gas-phase dissociative ionization e⁻ + GeMe(OMe)2 → GeMe(OMe) + OCH3⁺ (rearranged) + 2 e⁻; PBE0-D3(BJ)//ωB97X-D3(BJ) (remark: not checked against measurements); thermochemical onset at 0 K 9.44 eV
bare Cu2O(111), reaction Cu* + BCl3(g) → [1 B in Cu's place, with 2 Cl adsorbed]* + CuCl(g) at a top Cu atom (originally bonded to 1 O), 1.24 nm² cell; rev-vdW-DF2//r2SCAN+rVV10 (remark: not checked against measurements; a state may be metastable; its electronic state is in doubt); ΔE_rxn of the conversion -1.35 eV
quartz (SiO₂) (P3₂21), substitutional boron on the silicon site, charge -1, C2 symmetry, local vibrational mode: the highest of 2, in a phonon gap; r2SCAN meta-GGA (remark: may lie within the host's longitudinal optical band); fraction of the mode's kinetic energy localized on the defect's B atom 0.66; normalised kinetic energy distribution (KED) weight of the Si atom contributing more to the mode out of 2 nearby 0.08; mode kinetic energy fraction on the smaller contributor of 2 nearby Si atoms 0.07; polar angle θ of the displacement relative to c (defect B) 57 degrees
Au on Mo's site in free-standing monolayer 2H-MoTe2; r2SCAN+rVV10 + spin-orbit coupling (remark: such values missed their lab check); (0/1−) charge transition level above the VBM 0.72 eV; (0/1−) charge transition level below the CBM 0.31 eV; (0/-1) transition level referenced to vacuum -4.22 eV; (1−/2−) charge transition level above the VBM 1.35 eV; (1−/2−) charge transition level below the CBM -0.32 eV; (-1/-2) transition level referenced to vacuum -3.59 eV
NO adlayer on the Al-terminated Al₃Ta (110) facet, 1.4 nm² cell; optB88-vdW//rev-vdW-DF2 (remark: not checked against measurements; at best metastable in rev-vdW-DF2); mean adsorption energy (per adsorbate, negative for favorable adsorption) at a surface density of 2.9 nm⁻² -2.71 eV
free-standing (001) slab of polar orthorhombic (Pca21) Hf₀.₅Zr₀.₅O₂ with 6 cation layers, polar axis c, Hf and Zr in alternate planes, 1×2 cell, with 2 × (OH⁻ added on the positive face and H⁺ added on the negative face), doped with 1 Ge for Hf per 53 Å² cell, dopants in the outermost cation layer at the polarization's negative face; r2SCAN+rVV10 (remark: not checked against measurements; includes a lasting rearrangement of the host); dopant solution energy (source: rutile GeO₂, sink: monoclinic HfO₂) -0.434 eV per Ge
aqueous [Ru(C₇H₄O₃)(H₂O)₄]⁺ ion, octahedral, doublet, ligand bound by 1 carboxyl O and 1 phenolic O; ligand, in any protonation state: salicylate; B3LYP-D4/C-PCM with no outer waters; highest harmonic vibrational frequency 3800 cm^-1
initially clean Pt(111) after adsorption of 3.7 Br atoms per nm², reaction HBr(g) → Br(surface) + 1/2 H2(g), 0.80 nm² cell; RPBE//r2SCAN+rVV10 (remark: r2SCAN+rVV10 missed its lab check; r2SCAN+rVV10's magnetism here may be an artefact); mean energy of reaction for building up this coverage from zero -0.37 eV
electron-induced loss of a singly charged oxygen cation from gas-phase NbO₂Cl leaving neutral NbOCl and 2 free electrons; CCSD(T)//ωB97X-D3(BJ) (remark: not checked against measurements; a large triples correction); thermochemical onset at 0 K 20.39 eV
the gas-phase insertion Si(CH3)3(N(CH3)2) + SiCl2 → CH3N(CH3)Si(CH3)2SiCl2CH3; transition-state theory with Eckart tunneling on PBE0-D3(BJ)//ωB97X-D3(BJ) (remark: the same calculation in ωB97M-V missed its lab check on rates; may be far slower at low pressure); common logarithm of the high-pressure limiting rate coefficient in cm³ molecule⁻¹ s⁻¹ at 100 °C -26.1; common logarithm of the high-pressure limiting rate coefficient in cm³ molecule⁻¹ s⁻¹ at 200 °C -24.1; common logarithm of the high-pressure limiting rate coefficient in cm³ molecule⁻¹ s⁻¹ at 300 °C -22.7; common logarithm of the high-pressure limiting rate coefficient in cm³ molecule⁻¹ s⁻¹ at 400 °C -21.7
low-density amorphous InGaZnO₄ (5.24 g/cm³), In atom (bonded to 5 O; to 4 O without the defect; 3.27 Å from the defect) at an O vacancy holding one H (charge +1; as H on metal; the missing O was bonded to 1 In, 1 Ga and 1 Zn; nearest metals Ga at 1.5 Å, Zn at 2.4 Å, In at 3.3 Å, Zn at 3.4 Å and Zn at 3.4 Å); HSE06 on r2SCAN geometries (remark: such values missed their lab check, which had only other elements; a learned potential made the glass); ¹¹⁵In quadrupole coupling C_Q (eQV_zz/h) 276 MHz
Li5Sn2 (R-3m), r2SCAN structure; r2SCAN meta-GGA; average Fermi velocity 9.07 ×10⁵ m/s